Simulation summary

hydroxylated α-cristobalite SiO$_{2}$(101) with 4.9 single silanols per nm², reaction O-H* + Y(MeCp)3 → O-Y(MeCp)2* + MeCpH (first ligand exchange), surface cell area 1.63 nm² / HSE06-D3(BJ)//r²SCAN+rVV10 (remark: r2SCAN+rVV10 missed its lab check on barriers) / ΔE‡ (from the adsorbed state): 0.64 eV / ΔE$_{TS}$ with reactants at infinite separation as reference: -0.81 eV / reverse activation energy from the adsorbed products: 0.87 eV / E$_{a}$,overall incl. desorption (largest energy increase from any state to a later one): 0.76 eV
clean Cu(111), reaction SiH3(nBu) → C4H11Si* + H* (by C-H scission; SiH3(nBu) = butylsilane), 0.88 nm² surface unit cell / r²SCAN+rVV10 (remark: this method missed its lab check on barriers) / barrier height measured from the adsorbed state: 1.20 eV / ΔE‡ relative to the separated reactants: 0.22 eV
(2×1)-reconstructed Si(100) carrying one H on every dimer atom, etch step (*Ge)2(*GeH)SiF + HF(g) + H2O(g) → (*Ge)2SiF2 + *GeH2 + H2O(g) (HF breaking the Si-Ge dimer bond, with H2O as the proton's relay; Ge in place of three of the site's Si neighbours), surface unit cell of 1.18 nm² / HSE06-D3(BJ)//r²SCAN+rVV10 (remark: r2SCAN+rVV10 missed its lab check on barriers; a higher saddle may lie on the way; a lower path may exist; the saddle covers only a later part of the step) / barrier height measured from the adsorbed state: 0.94 eV / saddle-point energy relative to the separated reactants: 0.22 eV
β-Si3N4(0001) with 6.0 NH2 and 6.0 NH per nm², reaction N-H* + HfCp(NMe2)3 → N-Hf(NMe2)3* + CpH (first ligand exchange), 1.50 nm² cell / r²SCAN+rVV10 (remark: this method missed its lab check on barriers; a higher saddle may lie on the way) / ΔE‡ (from the adsorbed state): 2.09 eV / ΔE$_{TS}$ with reactants at infinite separation as reference: 1.29 eV / reverse activation energy from the adsorbed products: 1.28 eV / E$_{a}$,overall incl. desorption (largest energy increase from any state to a later one): 2.09 eV
hydroxylated m-HfO$_{2}$(001), OH_br density = 7.6 nm⁻² (br = bridging), reaction O-HfCl3* + H2O → O-HfCl2(OH)* + HCl (co-reactant's ligand exchange; following O-H* + HfCl4 → O-HfCl3* + HCl; the grafted Hf is bonded to two O and one OH of the surface; one surface proton has also moved), surface cell area 1.06 nm² / ωB97M-V//r²SCAN+rVV10 (remark: r2SCAN+rVV10 missed its lab check on barriers; a higher saddle may lie on the way; a lower path may exist; no saddle was found; the barrier may be largely the molecule's release from another site) / ΔE‡ (from the adsorbed state): 1.55 eV
H-covered 4H-SiC(0001) surface with steps one bilayer high, reaction H* + H* → H2(g) (recombinative desorption) at an atom of a step's edge and a top atom bonded to it (C-H and Si-H), surface cell area 2.62 nm² / RPBE//r²SCAN+rVV10 (remark: r2SCAN+rVV10 missed its lab check on barriers) / activation energy barrier (E$_{a}$): 3.31 eV / reverse activation energy from the adsorbed products: 0.62 eV
Ru(0001), with a quarter layer of O in hcp hollows (2×2), reaction Ru(EtCp)2 → C14H17Ru* + H* (dissociative adsorption), 1.01 nm² cell / rev-vdW-DF2//r²SCAN+rVV10 (remark: r2SCAN+rVV10 missed its lab check on barriers) / ΔE‡ (from the adsorbed state): 0.99 eV / ΔE$_{TS}$ with reactants at infinite separation as reference: -0.26 eV / reverse activation energy: 0.19 eV / overall barrier height, largest energy difference between any state and a later, higher one: 0.99 eV
clean Pt(111), reaction Ru(tmm)(CO)3 → Ru(tmm)(CO)2* + CO* (Ru(tmm)(CO)3 = tricarbonyl(trimethylenemethane)ruthenium), 1.07 nm² surface unit cell / rev-vdW-DF2//r²SCAN+rVV10 (remark: r2SCAN+rVV10 missed its lab check on barriers; its electronic state is in doubt; the adsorbed molecule has a nearly broken bond) / barrier height measured from the adsorbed state: 0.31 eV